## monoclinic HfO2 (-111) surface after fluorination (18.3 × 10¹⁴ F atoms/cm²), surface Hf atom (bonded to 4 F and 4 O; 2.2 Å below the adsorbate-free surface's top heavy atom) beside reacted AlHMe2 (split into CH3Al (on F) and CH4 (with no bond to the surface)), at a coverage of 0.76/nm²
r2SCAN ΔSCF on r2SCAN+rVV10 geometries results
remark: its lab check passed, but had no case like this; the surface is metastable, as it has a lower form; other products may be lower; less sure, as electrons probably drifted into a level that the hole pulls down; less sure for a transition metal in a compound
XPS chemical shift of Hf 4f7/2 from the substrate component: 1.07 eV
final-state term of ΔEB(Hf 4f7/2) relative to the substrate peak: 0.26 eV